Sc2CoAs (Amm2) by r2SCAN → ΔEf -0.84 eV/atom
SnReMoS6 (P3m1) by HSE06 (remark: doubtful: it includes the strain energy of another functional's geometry) → ΔEf -0.29 eV/atom
K2NiCl5 (I4mm) by LDA (remark: doubtful: it includes the strain energy of another functional's geometry) → ΔEf -1.45 eV/atom
LaSiO (R-3m) by RPA@r2SCAN (remark: doubtful: it includes the strain energy of another functional's geometry) → ΔEf -2.19 eV/atom
ordered W0.75Mo0.25S2 (P-6m2) by LDA (remark: doubtful: it includes the strain energy of another functional's geometry) → ΔEf -1.03 eV/atom
LaCuSi (P4/nmm) by r2SCAN → ΔEf -0.61 eV/atom
Ta2W7 (P-3m1) by HSE06 (remark: doubtful: it includes the strain energy of another functional's geometry) → ΔEf -0.09 eV/atom
Cd2HgMg2S4Se (C2), C2 atomic arrangement with 50% mixed pairs by PBEsol → ΔEf -0.76 eV/atom
AuSbSe (C2/m) by PET-OMAD-S (machine-learned potential) → ΔEf -0.09 eV/atom
Ca3Cd2As4 (C2/m) by HSE06 → ΔEf -0.89 eV/atom
HfFeRhTl (F-43m) by r2SCAN-L → ΔEf -0.11 eV/atom
WMo3P6Sb2 (Cm) by SevenNet-l3i5 (machine-learned potential) → ΔEf -0.36 eV/atom
YCo2In (P63/mmc) by MACE-MPA-0 (machine-learned potential) → ΔEf -0.11 eV/atom
NaCoC4O4 (I-4m2) by PBEsol → ΔEf -0.76 eV/atom
KBe4As3 (P4/mmm) by BEEF-vdW → ΔEf -0.22 eV/atom
TiSn3S6Se2 (C2) by r2SCAN (remark: doubtful: it includes the strain energy of another functional's geometry) → ΔEf -0.68 eV/atom
Nb6GaSn (Pm-3) by r2SCAN → ΔEf -0.21 eV/atom
Ti3VN4 (Cmmm) by PBEsol → ΔEf -1.77 eV/atom
Pt4RhCu5 (C2/m) by LDA (remark: doubtful: it includes the strain energy of another functional's geometry) → ΔEf -0.05 eV/atom
ZrRhPdCu (Pmmm) by PET-OMat-S (machine-learned potential) → ΔEf -0.65 eV/atom
Li5AgCu (Imm2) by r2SCAN → ΔEf -0.02 eV/atom
GaAl4B3P8 (Cm) by LDA (remark: doubtful: it includes the strain energy of another functional's geometry) → ΔEf -0.28 eV/atom
Ti5NbCo6 (Immm) by r2SCAN+rVV10 → ΔEf -0.25 eV/atom
MgTi4Co5 (P4/mmm) by LDA → ΔEf -0.41 eV/atom